DFT results

Q: What does HSE06-D3(BJ)//r²SCAN+rVV10 give for the reaction In-O-H* + ZnEt2 → In-O-ZnEt* + C2H6 (next cycle's ligand exchange; following O-H* + InMe3 → O-InMe2* + CH4 and then O-InMe2* + H2O → O-InMe(OH)* + CH4 and then O-InMe(OH)* + H2O → O-In(OH)2* + CH4; the grafted In is bonded to one O and one OH of the surface) on α-cristobalite SiO2(101) with a single-silanol surface concentration of 4.9 × 10¹⁴ cm⁻² (computational cell spanning 1.63 nm^2) (remark: the starting surface has a lower form)?
A: The computed electronic gap of the thin slab model with its surface states prior to the reaction step is 6.17 eV, the E_HOMO − E_vac of the slab before the reaction step is -8.50 eV, the energy of the slab's lowest unoccupied state relative to the vacuum level before reaction is -2.33 eV and the computed thin-slab band gap including surface states at the transition state is 3.46 eV.